- Cd2KCsP2 (P-3m1): r²SCAN+rVV10 shifted to the HSE06 gap calculated absorption threshold measured from the band-gap energy 0.02 eV, direct absorption edge (α = 10 μm⁻¹) 1.84 eV, α_dir(589 nm) 11 per μm, ideal PCE at 0.5 μm absorber thickness (direct transitions only) 31.6 %
- K3AcU2Te6 (C2/m): r²SCAN+rVV10 shifted to the HSE06 gap calculated absorption threshold measured from the band-gap energy 0.35 eV, direct absorption edge (α = 10 μm⁻¹) 1.67 eV, α_dir(589 nm) 4.0 per μm, ideal PCE at 0.5 μm absorber thickness (direct transitions only) 20.3 %
- AuNiCs2Br6 (I4/mmm): r²SCAN+U+rVV10 shifted to the HSE06 gap calculated absorption threshold measured from the band-gap energy 0.65 eV, direct absorption edge (α = 10 μm⁻¹) 1.83 eV, α_dir(589 nm) 28 per μm, ideal PCE at 0.5 μm absorber thickness (direct transitions only) 18.1 %
- C14H18Cl4MoN2 (C2/m): r²SCAN+rVV10 shifted to the HSE06 gap calculated absorption threshold measured from the band-gap energy 1.69 eV, direct absorption edge (α = 10 μm⁻¹) 3.59 eV, α_dir(589 nm) 0.029 per μm, ideal PCE at 0.5 μm absorber thickness (direct transitions only) 2.1 %
- TaCu2NaSe4 (P-42m): r²SCAN+rVV10 shifted to the HSE06 gap calculated absorption threshold measured from the band-gap energy 0.47 eV, direct absorption edge (α = 10 μm⁻¹) 3.36 eV, α_dir(589 nm) 0.00 per μm, ideal PCE at 0.5 μm absorber thickness (direct transitions only) 4.6 %
- MoSe2 (P-6m2): r²SCAN+rVV10 shifted to the HSE06 gap calculated absorption threshold measured from the band-gap energy 0.36 eV, direct absorption edge (α = 10 μm⁻¹) 1.96 eV, α_dir(589 nm) 14 per μm, ideal PCE at 0.5 μm absorber thickness (direct transitions only) 19.9 %
- CuGdBaSe2S (Cmcm): r²SCAN+rVV10 shifted to the HSE06 gap calculated absorption threshold measured from the band-gap energy 0.74 eV, direct absorption edge (α = 10 μm⁻¹) 3.37 eV, α_dir(589 nm) 0.00 per μm, ideal PCE at 0.5 μm absorber thickness (direct transitions only) 7.8 %
- SrLa2IrO6 (P21/c): r²SCAN shifted to the HSE06 gap calculated absorption threshold measured from the band-gap energy 0.02 eV, direct absorption edge (α = 10 μm⁻¹) 1.75 eV, α_dir(589 nm) 4.8 per μm, ideal PCE at 0.5 μm absorber thickness (direct transitions only) 20.4 %
- TiCl3 (C2/m): r²SCAN+U+rVV10 shifted to the HSE06 gap calculated absorption threshold measured from the band-gap energy 0.08 eV, direct absorption edge (α = 10 μm⁻¹) 4.59 eV, α_dir(589 nm) 0.00 per μm, ideal PCE at 0.5 μm absorber thickness (direct transitions only) 6.2 %
- Sc2MnTeO8 (Cmmm): r²SCAN+U shifted to the HSE06 gap calculated absorption threshold measured from the band-gap energy 0.46 eV, direct absorption edge (α = 10 μm⁻¹) 3.75 eV, α_dir(589 nm) 0.00 per μm, ideal PCE at 0.5 μm absorber thickness (direct transitions only) 6.5 %
- KAgAuBr6 (P1): r²SCAN+rVV10 shifted to the HSE06 gap calculated absorption threshold measured from the band-gap energy 0.45 eV, direct absorption edge (α = 10 μm⁻¹) 1.60 eV, ideal PCE at 0.5 μm absorber thickness (direct transitions only) 19.9 %
- PtS2 (R-3m): r²SCAN+rVV10 shifted to the HSE06 gap calculated absorption threshold measured from the band-gap energy 0.24 eV, direct absorption edge (α = 10 μm⁻¹) 2.57 eV, α_dir(589 nm) 0.00 per μm, ideal PCE at 0.5 μm absorber thickness (direct transitions only) 14.2 %
- Pt3PdCs2O6 (R-3m): r²SCAN shifted to the HSE06 gap + spin-orbit coupling calculated absorption threshold measured from the band-gap energy 0.47 eV, direct absorption edge (α = 10 μm⁻¹) 1.44 eV, α_dir(589 nm) 4.7 per μm, ideal PCE at 0.5 μm absorber thickness (direct transitions only) 18.6 %
- RbTl2TaCl8 (P2/m): r²SCAN+rVV10 shifted to the HSE06 gap calculated absorption threshold measured from the band-gap energy 0.06 eV, direct absorption edge (α = 10 μm⁻¹) 2.56 eV, α_dir(589 nm) 0.00 per μm, ideal PCE at 0.5 μm absorber thickness (direct transitions only) 15.2 %
- K2RuBr2Cl4 (Fmmm): r²SCAN+rVV10 shifted to the HSE06 gap calculated absorption threshold measured from the band-gap energy 1.09 eV, direct absorption edge (α = 10 μm⁻¹) 2.82 eV, α_dir(589 nm) 0.0089 per μm, ideal PCE at 0.5 μm absorber thickness (direct transitions only) 5.9 %
- Nb2Ba3S9 (P2_1/c): r²SCAN+rVV10 shifted to the HSE06 gap calculated absorption threshold measured from the band-gap energy 0.13 eV, direct absorption edge (α = 10 μm⁻¹) 2.58 eV, α_dir(589 nm) 0.00 per μm, ideal PCE at 0.5 μm absorber thickness (direct transitions only) 14.8 %